First-principles data

polar orthorhombic (Pca21) HfO2 with Ho on 12.5% of the cation sites and compensating vacancies on 3.12% of the O sites (stress-free, one quasi-random Hf28Ho4O62 cell, uniform polarization reversal with the polar and spacer layers swapping roles) was studied in DFT (LDA) (remark: not checked against measurements), where its ferroelectric switching energy barrier equals 47.1 meV per formula unit, its energy difference between the reversed and initial states at fixed dopant positions equals 43.8 meV per formula unit and its half the switched polarization along c equals 43.7 μC/cm².

Within DFT-HSE06, a Ga atom (bonded to 1 H at 1.55 Å and 3 N at 1.98 to 1.99 Å; bonded to the added H; 0.7 Å into the Al0.25Ga0.75N from the interface at the metal face (0001) of Al0.25Ga0.75N) at interstitial H (charge -1; 0.9 Å into the amorphous Si3N4 from the interface at the metal face (0001) of Al0.25Ga0.75N) in a stack of Si3N4 on the polar faces of Al0.25Ga0.75N (remark: one small model of the interface; a bond of the stack has broken) is found to have a net charge on Ga from ground-state IAO population analysis of 0.64 e.

Be on Si's site in 3C-SiC (F-43m) (net spin 1 μB at charge -1 and 0 μB at charge -2) was studied in HISS (remark: such values missed their lab check), where its emission bandwidth at 0 K for hole capture by a center of charge -2 equals 0.46 eV.

Within DFT-r2SCAN, interstitial Mn in HfSiO4 (I41/amd) is found to have a manganese Bader net charge at a total defect charge of +4 of 1.93 e, a manganese Bader net charge at a total defect charge of +3 of 1.74 e, a manganese Bader net charge at a total defect charge of +2 of 1.44 e, a manganese Bader net charge at a total defect charge of +1 of 1.06 e, a manganese Bader net charge at a total defect charge of 0 of 0.74 e and a manganese Bader net charge at a total defect charge of -1 of 0.26 e.